Simulation summary

crystal; case; theory; remark; impurity segregation energy with respect to a substitutional lattice site in bulk RhAl (negative if bound) [eV]
Ta→Rh substitution (Ta in place of Rh) at the Σ3 (112)[1-10] symmetric tilt GB in CsCl-structure RhAl; one Rh atom replaced by solute per 0.87 nm² of GB, 1.4 Å from the boundary plane; r2SCAN; not checked against measurements; -0.65